Simulation summary

Formula, Symmetry, Method, Net magnetic moment [μB/atom]
Pb2HfSnO6, R3, DFT-HSE06, 0.0
ZnBeSe2, Pna2_1, DFT-r2SCAN, 0.0
CsLi3MgTe3, Cmme, r2SCAN+rVV10, 0.0
KNaCuP, Pmma, r2SCANh, 0.0
Zr3Mn2Ge3, Cmcm, DFT-r2SCAN, 0.0
MnCo3Si4, R3, DFT-r2SCAN, 0.3
Li6Bi7Te14, R-3, r2SCAN+rVV10, 0.0
Ba2CdAs2, Ibam, DFT-r2SCAN, 0.0